{"compound": "SrV₄O₉", "space_group": "P4/n, #85", "method": "r2SCAN+U", "remark": "without scattering by spins", "lattice thermal conductivity along a at 600 K by the Boltzmann equation in r2SCAN+U [W/(m K)]": 4.51, "lattice thermal conductivity along b at 600 K by the Boltzmann equation in r2SCAN+U [W/(m K)]": 4.51, "lattice thermal conductivity along c at 600 K by the Boltzmann equation in r2SCAN+U [W/(m K)]": 1.86, "lattice thermal conductivity in its best direction at 600 K by the Boltzmann equation in r2SCAN+U [W/(m K)]": 4.51, "mean lattice thermal conductivity with one isotope of each element at 600 K by the Boltzmann equation in r2SCAN+U [W/(m K)]": 3.64}
{"compound": "Ca(VO)₂(PO₄)₂", "space_group": "Fdd2, #43", "method": "r2SCAN+U", "remark": "without scattering by spins", "lattice thermal conductivity along a at 600 K by the Boltzmann equation in r2SCAN+U [W/(m K)]": 2.01, "lattice thermal conductivity along b at 600 K by the Boltzmann equation in r2SCAN+U [W/(m K)]": 2.02, "lattice thermal conductivity along c at 600 K by the Boltzmann equation in r2SCAN+U [W/(m K)]": 2.87, "lattice thermal conductivity in its best direction at 600 K by the Boltzmann equation in r2SCAN+U [W/(m K)]": 2.87, "mean lattice thermal conductivity with one isotope of each element at 600 K by the Boltzmann equation in r2SCAN+U [W/(m K)]": 2.30}